DFT results

With Tersoff (force field), we obtain for ordered Ge0.6Si0.4 (R-3m, No. 166) (under biaxial strain of +1.5% in the (0001) plane) a lowest optical phonon at the zone centre (negative if imaginary) of 67.60 cm⁻¹.
With MACE-MPA-0 (machine-learned potential), we obtain for AlW3Mo4 (Pmmm, No. 47) a lowest optical phonon at the zone centre (negative if imaginary) of 91.43 cm⁻¹.
Calculations on ZnCdSSe (P3m1, No. 156) (under biaxial strain of -0.8% in the (0001) plane) with PET-MAD-S 1.6 (machine-learned potential) yield a lowest optical phonon at the zone centre (negative if imaginary) of 26.44 cm⁻¹.
With PET-OMat-S (machine-learned potential), we obtain for GaPtRh2 (P4/mmm, No. 123) a lowest optical phonon at the zone centre (negative if imaginary) of 94.22 cm⁻¹.
With PET-OMat-S (machine-learned potential), we obtain for Pt2LaSrAs2 (P-3m1, No. 164) a lowest optical phonon at the zone centre (negative if imaginary) of 52.60 cm⁻¹.
Calculations on orthorhombic lanthanum gallate (Pnma, No. 62) (sheared by +3% between the [001] and [010] axes) with GGA-PBEsol yield a lowest optical phonon at the zone centre (negative if imaginary) of 74.15 cm⁻¹.
Calculations on ordered In0.75Al0.25Bi (Pm, No. 6) with GGA-PBEsol yield a lowest optical phonon at the zone centre (negative if imaginary) of 15.10 cm⁻¹.
Calculations on TiGaTa2C4 (P2/m) with GGA-PBEsol yield a lowest optical phonon at the zone centre (negative if imaginary) of 52.67 cm⁻¹, an electron-phonon coupling constant λ of 0.587 and an electrons' mean free path at 300 K of 5.442 nm.
Calculations on Mg5OSe4 (Immm, No. 71) with r²SCAN yield a lowest optical phonon at the zone centre (negative if imaginary) of -234.0 cm⁻¹, a mean electronic relative permittivity of 5.463 and a long-wavelength refractive index (mean over directions) of 2.337.
Calculations on Ti2Na2RbCsO6 (Amm2, No. 38) (uniaxially strained by +3.6% along [100], zero transverse strain) with GGA-PBEsol yield a lowest optical phonon at the zone centre (negative if imaginary) of 38.11 cm⁻¹, a mean electronic relative permittivity of 3.535 and a long-wavelength refractive index (mean over directions) of 1.880.
With MACE-MPA-0 (machine-learned potential), we obtain for infinite-layer barium cuprate a lowest optical phonon at the zone centre (negative if imaginary) of 130.6 cm⁻¹.
Calculations on VW3Hf2C6 (P3m1, No. 156) with PET-OMAD-S (machine-learned potential) yield a lowest optical phonon at the zone centre (negative if imaginary) of 65.57 cm⁻¹.